DFT results

| formula | case | theory | remark | result |
|---|---|---|---|---|
| gas-phase reaction [Y(OMe)3]2 → 2 Y(OMe)3 | - | a collision-limit estimate on CCSD(T)//PBE0-D3(BJ) | not checked against measurements | maximum possible log10 k∞ at 200 °C, k∞ in s⁻¹ -7.9; maximum possible log10 k∞ at 300 °C, k∞ in s⁻¹ -2.8; maximum possible log10 k∞ at 400 °C, k∞ in s⁻¹ 0.8 |
| beta-Si3N4 | Si-on-N antisite defect (SiN), C1 defect of charge +2, with weakly broken C3 symmetry | RPBE at r2SCAN's lattice | - | bond length r(Si–N) in the defect centre 1.905 Å |
| H-covered Si(001)-2×1, strained by +1.5% in its plane | reaction H* + H* → H2(g) (recombinative desorption) at neighbouring atoms of two dimers in one row (Si-H and Si-H), 2.44 nm² cell | HSE06-D3(BJ)//r2SCAN+rVV10 | r2SCAN+rVV10 missed its lab check on barriers | energy barrier 2.32 eV; reverse reaction barrier relative to the adsorbed product state 0.09 eV; overall energy barrier including desorption (largest rise from any state to a later one) 2.32 eV |
| the gas-phase reaction Ni(EtCp)2 + HF → Ni(EtCp)F + EtCpH | - | r2SCAN-D4//PBE0-D3(BJ) | not checked against measurements | enthalpy of reaction at 298 K 62.4 kJ/mol |
| non-crystalline In–Ga–Zn oxide with [In]:[Ga]:[Zn] = 10:1:1 | In atom (bonded to 6 O; 2.99 Å from the defect) at an O vacancy holding two H (charge 0; as two H on metals; the missing O was bonded to 3 In; nearest metals In at 1.7 Å, In at 2.3 Å, In at 2.3 Å, In at 3.1 Å and In at 3.6 Å) | LAK on r2SCAN geometries | such values missed their lab check, which had only other elements; a learned potential made the glass | ¹¹⁵In NQCC (C_Q) 184 MHz |
| Mn3 cluster adsorbed on the bare (100) surface of distorted cubic TaN | - | DFT-PBEsol | a soft, vacancy-free slab, unlike the real crystal; the same calculation in r2SCAN+rVV10 missed its lab check; reactions weren't searched for, so a lower one may exist | relative energy of the surface-bond-cleaving geometry versus the lowest-lying intact geometry -0.59 eV |
| atomic Br adsorbed on hydroxylated anatase TiO2(001), with 4.7 terminal OH per nm² | surface coverage 0.78 /nm² | ωB97M-V//r2SCAN+rVV10 | not checked against measurements; the real surface's reconstruction is left out | binding energy to the surface (negative if bound) -0.30 eV; adsorption energy per half Br2 molecule consumed, free Br2 as reference 0.72 eV |
| single W adatom on W(110) with a 3:1 W:Sn mixed surface layer | - | DFT-PBEsol | the same calculation in r2SCAN+rVV10 missed its lab check on metal adatoms; the added element's arrangement is assumed | E_ads (vs. isolated atom, negative = bound) -6.694 eV |